Simulation summary

At the r2SCAN+rVV10 level, rock salt GaN with Be on 25% of the cation sites and Hf on 25% of the cation sites (stress-free, one quasi-random Ga24Be12Hf12N48 cell) (remark: not checked against measurements) shows an a-axis lattice parameter of 4.333 Å.
According to DFT (LDA), planar-constrained hexagonal h-ZnO with 4.17% of the cations replaced by Na and 4.17% by Al (fully relaxed, single Zn44Na2Al2O48 SQS) (remark: not checked against measurements) has an a-axis lattice parameter of 3.378 Å and a lattice parameter c of 4.399 Å.